Computed values

LAK run on rhombohedral bismuth ferrite, -1% biaxial strain in the (0001) plane finished: net spin moment = 0.00 Bohr magnetons per atom; vs measured: BiFeO3 (perovskite): saturation moment per atom = 0.01 μB (in a saturating field, 5 K, weak ferromagnetism of canted antiferromagnet, epitaxial film, SQUID magnetometry)
PET-OMAD-S (machine-learned potential) run on AlGaLaPd (R3m) finished: V/N = 21.0 Å³/atom
r2SCAN run on CLa2 (P-3m1), on the lattice of Y2C (remark: doubtful) finished: basal-plane resistivity due to electron-phonon scattering at 300 K = 61.27 uOhm cm, c-axis electron-phonon resistivity at 300 K = 40.95 uOhm cm, electron-phonon mass enhancement parameter λ = 0.220, mean free path of electrons at 300 K = 9.710 nm
MS2 run on Pb3SSnTe3 (R3m) finished: electron effective mass = 0.14 m_0